Computed values

## Nb2S3Se in P-3m1, No. 164, P-3m1 order with 20% unlike pairs
vdW-DF-C09 results
remark: doubtful: it includes the strain energy of another functional's geometry
energy relative to the P3m1 order with 20% unlike pairs: 0.476 meV/atom

## MnZn4S5 in P3m1, P3m1 order with 10% unlike pairs
SevenNet-0 (machine-learned potential) results
energy relative to the P3m1 order with 20% unlike pairs: 4.287 meV/atom

## GaGe2SbTe5 in P3m1, No. 156, P3m1 order with 30% unlike pairs
LDA results
remark: doubtful: it includes the strain energy of another functional's geometry
energy relative to the P3m1 order with 20% unlike pairs: 5.018 meV/atom

## MgO5Zn4 in P3m1, No. 156, P3m1 order with 10% unlike pairs
MACE-MPA-0 (machine-learned potential) results
energy relative to the P3m1 order with 20% unlike pairs: 1.194 meV/atom

## GaInN4Sc2 in P3m1, No. 156, P3m1 order with 40% unlike pairs
RPBE results
remark: doubtful: it includes the strain energy of another functional's geometry
energy relative to the P3m1 order with 20% unlike pairs: 4.152 meV/atom

## Cd4HgSe5 in P3m1, No. 156, P3m1 order with 10% unlike pairs
LDA results
energy relative to the P3m1 order with 20% unlike pairs: -0.635 meV/atom

## Cd4HgS5 in P3m1, No. 156, P3m1 order with 10% unlike pairs
Stillinger-Weber (force field) results
energy relative to the P3m1 order with 20% unlike pairs: 0.000 meV/atom

## MgCdZn2O4 in P3m1, P3m1 order with 40% unlike pairs
r2SCAN results
remark: doubtful: it includes the strain energy of another functional's geometry
energy relative to the P3m1 order with 20% unlike pairs: -3.581 meV/atom

## Al2GaInSb4 in P3m1, No. 156, P3m1 order with 30% unlike pairs
PBEsol+D3(BJ) results
remark: doubtful: it includes the strain energy of another functional's geometry
energy relative to the P3m1 order with 20% unlike pairs: -0.824 meV/atom

## Cd4SSeTe2 in P3m1, No. 156, P3m1 order with 10% unlike pairs
LDA results
remark: doubtful: it includes the strain energy of another functional's geometry
energy relative to the P3m1 order with 20% unlike pairs: -0.566 meV/atom

## W2S3Te in P-6m2, P3m1 order with 15% unlike pairs
vdW-DF-cx results
remark: doubtful: it includes the strain energy of another functional's geometry
energy relative to the P3m1 order with 20% unlike pairs: 5.951 meV/atom

## CdMg2O4Zn in P3m1, No. 156, P3m1 order with 10% unlike pairs
SevenNet-0 (machine-learned potential) results
energy relative to the P3m1 order with 20% unlike pairs: 6.450 meV/atom